{"compound": "Si at the Σ11 STGB (boundary plane (332), tilt axis [1-10]) in fcc Cu", "system": "dopant on Cu site, 3.34 dopant atoms/nm²", "method": "LAK + Landauer transport", "remark": "the same calculation in r2SCAN missed its lab check on pure metals' clean boundaries; may not be converged", "change in specific resistance relative to the clean grain boundary [fΩ m²]": 0.103, "resistance-area product [fΩ m²]": 0.290, "1 − T̄ (T̄ = mean electron transmission probability) [%]": 24.5, "G/A (Landauer) [×10¹⁵ S/m²]": 0.8461}
{"compound": "alpha-quartz SiO2", "system": "Ga–Zr complex (Ga(Si)–Zr(Si)), charge 0, spin 1/2, about C1 symmetry, nucleus: Si with 4 O at 1.60 to 1.62 Å, 4.84 Å from the atom with the most spin", "method": "r²SCAN on HSE06 geometries", "remark": "HSE06, which gave the structure, may spread the hole too far", "atomic spin population (Voronoi partitioning) [electrons]": 0.000}
{"compound": "hafnon (HfSiO4)", "system": "B–Y complex (B(Si)–Y(Hf)), charge 0, Cs symmetry, local vibrational mode: the 3rd highest of 3, in a phonon gap", "method": "RPBE at r²SCAN's lattice", "remark": "its lab check passed, but had no case like this", "harmonic vibrational frequency [cm-1]": 740}
{"compound": "polar orthorhombic (Pca21) ZrO2 with Zn on 3.12% of the cation sites and W on 3.12% of the cation sites", "system": "stress-free, one quasi-random Zr30ZnWO64 cell, uniform polarization reversal through the tetragonal structure", "method": "DFT-r2SCAN", "remark": "not checked against measurements", "polarisation switching barrier [meV per formula unit]": 32.7, "E_reversed − E_initial (dopants fixed in place) [meV per formula unit]": -1.3, "½ΔP on switching, c-axis component [μC cm⁻²]": 50.0}